Computed values

reaction Rh(C2H4)2(Cp)* → Rh(C2H4)(Cp)* + C2H4* on Rh(211) precovered with 1.7 (Cp) per nm², 1.78 nm² cell by harmonic transition-state theory on RPBE//rev-vdW-DF2 (remark: the layer rearranges into a higher form than its reference, and a lower one may exist; an adsorbate's ring lies on the surface, and has nearly left its metal; an adsorbed state may be short-lived; the search may have missed a lower arrangement of the layer; may be too fast, as any rise to the separated fragments isn't counted; the reactant is unbound in this method, so this means little) → log10 of the forward rate constant in s⁻¹ (200 °C) 12.4, log10 of the forward rate constant in s⁻¹ (300 °C) 12.4, log10 of the forward rate constant in s⁻¹ (400 °C) 12.5
reaction MoCp(CO)2(NO)* → Mo(CO)2(NO)* + (Cp)* on Mo(110) precovered with 4.6 NH per nm², 1.75 nm² cell by harmonic transition-state theory on rev-vdW-DF2 (remark: this method missed its lab check on clean surfaces' barriers; an adsorbed state may be short-lived; the barrier may be far too high, as the path may not begin at the reactant's lowest pose; DFT didn't follow the whole path; may be too fast, as any rise to the separated fragments isn't counted) → log10 of the forward rate constant in s⁻¹ (200 °C) -13.1, log10 of the forward rate constant in s⁻¹ (300 °C) -8.4, log10 of the forward rate constant in s⁻¹ (400 °C) -5.1
reaction NiCp2* → Ni(Cp)* + (Cp)* on Ni/Si-terminated NiSi(111) precovered with 5.2 Cl per nm², 1.54 nm² cell by harmonic transition-state theory on rev-vdW-DF2 (remark: this method missed its lab check on clean surfaces' barriers; the layer rearranges into a higher form than its reference, and a lower one may exist; the search may have missed a lower arrangement of the layer; DFT didn't follow the whole path; may be too fast, as any rise to the separated fragments isn't counted) → log10 of the forward rate constant in s⁻¹ (200 °C) -2.9, log10 of the forward rate constant in s⁻¹ (300 °C) -0.2, log10 of the forward rate constant in s⁻¹ (400 °C) 1.6
reaction Ru(cymene)(chd)* → Ru(chd)* + cymene* on Ru(10-15) precovered with 5.9 NH per nm², 1.69 nm² cell, chd: 1,3-cyclohexadiene, cymene: p-cymene by harmonic transition-state theory on optB88-vdW//rev-vdW-DF2 (remark: the same calculation in rev-vdW-DF2 missed its lab check on clean surfaces' barriers; the layer rearranges into a higher form than its reference, and a lower one may exist; an adsorbate's ring lies on the surface, and has nearly left its metal; an adsorbed state may be short-lived; the barrier may be far too high, as the path may not begin at the reactant's lowest pose; the search may have missed a lower arrangement of the layer; may be too fast, as any rise to the separated fragments isn't counted) → log10 of the forward rate constant in s⁻¹ (200 °C) 1.8, log10 of the forward rate constant in s⁻¹ (300 °C) 3.8, log10 of the forward rate constant in s⁻¹ (400 °C) 5.2
the reaction Co(tmeda)Cl2* → Co(CH3N(CH2)CH2CH2N(CH3)CH3)Cl2* + H* on Si-terminated CoSi2(111) precovered with 5.4 CH3 per nm², 1.49 nm² cell, tmeda: tetramethylethylenediamine by harmonic transition-state theory on RPBE//rev-vdW-DF2 (remark: the surface itself rearranges; may be too fast, as any rise to the separated fragments isn't counted) → log10 of the forward rate constant in s⁻¹ (200 °C) -3.3, log10 of the forward rate constant in s⁻¹ (300 °C) -0.5, log10 of the forward rate constant in s⁻¹ (400 °C) 1.5
reaction H2O2* → 2 OH* on Ir(111) precovered with 1.9 (MeCp) per nm², 1.61 nm² cell by harmonic transition-state theory on RPBE//rev-vdW-DF2 (remark: no saddle was found on the path) → log10 of the forward rate constant in s⁻¹ (200 °C) 13.0, log10 of the forward rate constant in s⁻¹ (300 °C) 13.0, log10 of the forward rate constant in s⁻¹ (400 °C) 13.1, log10 of the backward rate constant in s⁻¹ (300 °C, per site at unit coverages) -6.6
AlH(CH3)2Cl* + RuCl(CO)3* -> Al(CH3)2Cl* + RuHCl(CO)3* on Al/Ru-terminated RuAl (110) by harmonic transition-state theory on optB88-vdW//rev-vdW-DF2 (remark: the same calculation in rev-vdW-DF2 missed its lab check on barriers; the path's real top is probably higher; only an estimate, as no saddle converged) → log10 of the forward rate constant in s⁻¹ (200 °C, per site at unit coverages) -2.7, log10 of the forward rate constant in s⁻¹ (300 °C, per site at unit coverages) 0.2, log10 of the forward rate constant in s⁻¹ (400 °C, per site at unit coverages) 2.3, log10 of the backward rate constant in s⁻¹ (300 °C, per site at unit coverages) 0.5
reaction AlH2(N(CH3)3)* → AlH2* + N(CH3)3* on Al/Cu-terminated η2-CuAl(001) (axes b < c < a) by harmonic transition-state theory on r2SCAN+rVV10//rev-vdW-DF2 (remark: the same calculation in rev-vdW-DF2 missed its lab check on barriers) → log10 of the forward rate constant in s⁻¹ (200 °C) 4.2, log10 of the forward rate constant in s⁻¹ (300 °C) 5.9, log10 of the forward rate constant in s⁻¹ (400 °C) 7.1, log10 of the backward rate constant in s⁻¹ (300 °C, per site at unit coverages) 5.5
the reaction CNH* → NH* + C* on Al/Cu-terminated θ-CuAl2(101) by harmonic transition-state theory on rev-vdW-DF2 (remark: this method missed its lab check on barriers) → log10 of the forward rate constant in s⁻¹ (200 °C) 3.3, log10 of the forward rate constant in s⁻¹ (300 °C) 5.0, log10 of the forward rate constant in s⁻¹ (400 °C) 6.2
O transfer to the surface (WOCl4* → WCl4* + O*) on the Si-terminated (112) slab of tetragonal WSi2 with a preadsorbed I layer of 5.6 atoms nm⁻², 1.24 nm² cell by harmonic transition-state theory on rev-vdW-DF2 (remark: this method missed its lab check on clean surfaces' barriers; the surface itself rearranges; the layer rearranges into a higher form than its reference, and a lower one may exist; the layer has a lower arrangement that the search missed; the barrier may be too high, as the path starts above the reactants' lowest state; may include a further rebuilding of the surface; may be too fast, as any rise to the separated fragments isn't counted) → log10 of the forward rate constant in s⁻¹ (200 °C) -1.4, log10 of the forward rate constant in s⁻¹ (300 °C) 1.0, log10 of the forward rate constant in s⁻¹ (400 °C) 2.8
AlI2_ads → AlI_ads + I_ads on aluminum-terminated NiAl(100) by harmonic transition-state theory on r2SCAN+rVV10//rev-vdW-DF2 (remark: the same calculation in rev-vdW-DF2 missed its lab check on barriers; an adsorbate has partly split) → log10 of the forward rate constant in s⁻¹ (200 °C) 11.1, log10 of the forward rate constant in s⁻¹ (300 °C) 11.2, log10 of the forward rate constant in s⁻¹ (400 °C) 11.3
the reaction cyclo[C(CH2O)CHCHCHCH]* + O* → cyclo[C(CHO)CHCHCHCH]* + OH* on Pt(111) by harmonic transition-state theory on RPBE//rev-vdW-DF2 → log10 of the forward rate constant in s⁻¹ (200 °C, per site at unit coverages) 1.9, log10 of the forward rate constant in s⁻¹ (300 °C, per site at unit coverages) 3.8, log10 of the forward rate constant in s⁻¹ (400 °C, per site at unit coverages) 5.2, log10 of the backward rate constant in s⁻¹ (300 °C, per site at unit coverages) -0.7
MoCl5 + SiI3 → MoCl4 + SiClI3 reaction with all species adsorbed on Si-terminated Mo5Si3(110) by harmonic transition-state theory on RPBE//rev-vdW-DF2 (remark: the saddle has no imaginary mode on a rigid slab; further bonds break past the saddle) → log10 of the forward rate constant in s⁻¹ (200 °C, per site at unit coverages) 4.6, log10 of the forward rate constant in s⁻¹ (300 °C, per site at unit coverages) 5.9, log10 of the forward rate constant in s⁻¹ (400 °C, per site at unit coverages) 6.8
the reaction CHCCC* → CCCC* + H* on Sc/Si-terminated ScSi(010) (axes c < a < b) by harmonic transition-state theory on RPBE//rev-vdW-DF2 → log10 of the forward rate constant in s⁻¹ (200 °C) -1.7, log10 of the forward rate constant in s⁻¹ (300 °C) 0.8, log10 of the forward rate constant in s⁻¹ (400 °C) 2.6, log10 of the backward rate constant in s⁻¹ (300 °C, per site at unit coverages) 0.0
TiSi2(131) surface step NH3(ad) → NH2(ad) + H(ad) (Strukturbericht C54, Si/Ti-terminated, cell edges a < b < c) by harmonic transition-state theory on optB88-vdW//rev-vdW-DF2 (remark: the same calculation in rev-vdW-DF2 missed its lab check on barriers) → log10 of the forward rate constant in s⁻¹ (200 °C) 3.1, log10 of the forward rate constant in s⁻¹ (300 °C) 4.6, log10 of the forward rate constant in s⁻¹ (400 °C) 5.8, log10 of the backward rate constant in s⁻¹ (300 °C, per site at unit coverages) 5.9, log10 of the reaction probability per collision from the gas (300 °C) 0.0
the reaction NiCl2* + H* → NiCl* + HCl* on Al-terminated Ni2Al3(10-11) by harmonic transition-state theory on optB88-vdW//rev-vdW-DF2 (remark: the same calculation in rev-vdW-DF2 missed its lab check on barriers; the saddle is only one stage's, and another may be higher; DFT didn't follow the whole path) → log10 of the forward rate constant in s⁻¹ (200 °C, per site at unit coverages) -9.6, log10 of the forward rate constant in s⁻¹ (300 °C, per site at unit coverages) -5.4, log10 of the forward rate constant in s⁻¹ (400 °C, per site at unit coverages) -2.6, log10 of the backward rate constant in s⁻¹ (300 °C, per site at unit coverages) 11.6
reaction Ni(CH2CHCH2)(Cp)* → Ni(CH2CHCH)(Cp)* + H* on Si-terminated NiSi2(111) precovered with 5.2 CH2CHCH2 per nm², 1.15 nm² cell by harmonic transition-state theory on r2SCAN+rVV10//rev-vdW-DF2 (remark: the same calculation in rev-vdW-DF2 missed its lab check on clean surfaces' barriers; the surface itself rearranges; the layer rearranges into a lower form than its reference; the layer has a lower arrangement that the search missed; counts from the reactant's rearranged layer; the top may be too high, as its layer is in a higher form than the reactant's; the search may have missed a lower arrangement of the layer; may be too fast, as any rise to the separated fragments isn't counted) → log10 of the forward rate constant in s⁻¹ (200 °C) -5.2, log10 of the forward rate constant in s⁻¹ (300 °C) -2.1, log10 of the forward rate constant in s⁻¹ (400 °C) 0.0
TiBr(ad) → Ti(ad) + Br(ad) on the Al-terminated Al3Ti(110) slab pre-dosed with 5.7 Al(CH3) per nm², 1.4 nm² cell by harmonic transition-state theory on RPBE//rev-vdW-DF2 (remark: the layer rearranges into a lower form than its reference; the layer has a lower arrangement that the search missed; the barrier may be too high, as the path starts above the reactants' lowest state; the saddle has no imaginary mode on a rigid slab; counts from the reactant's rearranged layer; the top may be too high, as its layer is in a higher form than the reactant's; the search may have missed a lower arrangement of the layer) → log10 of the forward rate constant in s⁻¹ (200 °C) -5.4, log10 of the forward rate constant in s⁻¹ (300 °C) -2.3, log10 of the forward rate constant in s⁻¹ (400 °C) -0.1
HfI4* + SiI3* → HfI3* + SiI4* on Si-terminated HfSi(210), indexed in the b < c < a setting by harmonic transition-state theory on optB88-vdW//rev-vdW-DF2 (remark: the same calculation in rev-vdW-DF2 missed its lab check on barriers; an adsorbate has partly split; close to its periodic image, so may depend on the cell's size; the barrier may be too low, as DFT didn't follow the whole path; a much lower path may exist) → log10 of the forward rate constant in s⁻¹ (200 °C, per site at unit coverages) -2.4, log10 of the forward rate constant in s⁻¹ (300 °C, per site at unit coverages) 0.1, log10 of the forward rate constant in s⁻¹ (400 °C, per site at unit coverages) 1.9